Crystal & Symmetry & Functional & Remark & Formation energy from the elements [eV per atom] \\
\hline
ReMoSe$_4$ & P-6m2 & r2SCAN meta-GGA & doubtful: it includes the strain energy of another functional's geometry & -0.42 \\
ordered GaAs$_{0.5}$Sb$_{0.5}$ & P-4m2 & DFT-LDA & - & -0.21 \\